With r2SCAN meta-GGA, we obtain for B4Ir5Sr2 [Fmmm] a K0 of 193 GPa.
With r2SCAN meta-GGA, we obtain for CrPd6Ti [P4/mmm] a DOS at EF of 0.91 per eV per atom.
Calculations on ZrNiAuIn [F-43m] with HSE06 hybrid DFT yield a computed bandgap energy of 0.0 eV.
With r2SCAN meta-GGA, we obtain for InPdSn2 [P2_1/m] a free-carrier plasma frequency of 5.84 eV, a root mean square (RMS) electron velocity on the Fermi surface of 8.64 ×10⁵ m/s, a ρλ of 13.2 ×10⁻¹⁶ Ω m², a minimum unscreened plasma frequency of 5.50 eV, a largest intraband plasma frequency of 6.17 eV and a ρ0λ along the best axis of 12.2 ×10⁻¹⁶ Ω m².
Calculations on O3Sr [Aea2] with r2SCAN shifted to the HSE06 gap yield a lowest photon energy with direct absorption coefficient α_dir ≥ 1 μm⁻¹ of 5.00 eV, a computed offset of the absorption onset above the band gap of 0.52 eV, a lowest photon energy with direct absorption coefficient α_dir ≥ 10 μm⁻¹ of 5.69 eV, an optical absorption coefficient for vertical transitions at a wavelength of 589 nm of 0.00 per μm and an ideal solar cell efficiency for a 0.5 μm thick absorber with direct absorption only of 0.0 %.
Calculations on La2Ag3Al [Cm] with r2SCAN meta-GGA yield a C46 of 4.6 GPa.
With r2SCAN meta-GGA, we obtain for AgCu4Tm [F-43m] an average Bader charge of Tm of 1.61 e, an average Bader charge of Cu of -0.30 e and an average Bader charge of Ag of -0.41 e.
With r2SCAN meta-GGA, we obtain for H3O9P3Sb2 [P-1] a computed smallest direct gap of 4.55 eV and a computed band gap with SOC of 4.41 eV.